Calculated properties

According to r2SCAN+rVV10, tetragonal Ti$_{5}$Se$_{4}$(100) on a trirutile ZnSb$_{2}$O$_{6}$(101) substrate (remark: this method failed a lab check: work of separation) has an interface separation energy of 2.58 J/m2.